Computed values

At the r2SCAN level, Zr2CoGa3 (space group #194) shows a lattice parameter along the a axis of 5.214 Å, a lattice parameter c of 8.116 Å, a crystallographic density D_x of 7.831 g/cm^3, a ⟨d_NN⟩ of 2.668 Å and a minimum atomic pair distance r_min of 2.522 Å.

According to PBEsol, a (11-20) slab of CaCu3 (space group #166) (8.2 Å thick) (remark: doubtful) has an electronic DOS in a window of about ±0.2 eV centered on the Fermi energy of 0.471 states/eV per atom.

At the HSE06 level, a N dopant on an O site in tetragonal SrCuO2 (site fraction 1/16) (remark: doubtful: it includes the strain energy of another functional's geometry) shows a substitution energy E_sub of 5.0 eV.

According to PBEsol, a neutral vacancy on the Rh sublattice in MgMoRh2 (space group #123) (pure-element reservoirs, 32-atom supercell) has a ΔE_f of 2.6 eV.

At the r2SCAN level, neutral interstitial Ga in Mg6In2Ga (space group #189) (27-atom simulation cell) shows an electronic DOS in a window of about ±0.4 eV centered on the Fermi energy of 0.306 states/eV per atom.

According to r2SCAN, BaAu6Ge (space group #166) has a lattice parameter along the a axis of 6.832 Å, a lattice parameter c of 13.51 Å, a crystallographic density D_x of 12.69 g/cm^3, a ⟨d_NN⟩ of 2.657 Å and a minimum atomic pair distance r_min of 2.532 Å.

At the r²SCAN+SOC level, a neutral Cu-on-Ag antisite (site 2 of 4) in Ag7Cu2 (space group #12) (36-atom simulation cell) shows an electronic DOS in a window of about ±0.4 eV centered on the Fermi energy of 0.273 states/eV per atom.

According to r2SCAN, a neutral Sn-on-Si antisite (site 2 of 9) in ordered Sn0.4375Si0.5625 (space group #8) (48-atom simulation cell) has a calculated HOMO-LUMO energy gap ΔE_HL of 0.000 eV.

At the r²SCAN+SOC level, a Ta dopant on a Ti site (site 3 of 3) in Ti3VAl2C2 (space group #164) (16.7% Ta-doped) shows an electronic DOS in a window of about ±0.4 eV centered on the Fermi energy of 0.409 states/eV per atom.

According to PBEsol, a (110) slab of Pd2AuCu3 (space group #123) (4.3 Å thick) has an E_vac − E_F of 5.2 eV.

At the HSE06+D3 level, Bi2Sb2Se3Te3 (space group #10) shows a mean interlayer spacing ⟨d⟩ of 10.14 Å.

According to PBEsol, a (0001) slab of Ta4Mo3 (space group #166) (19.6 Å thick) has an E_vac − E_F of 3.8 eV.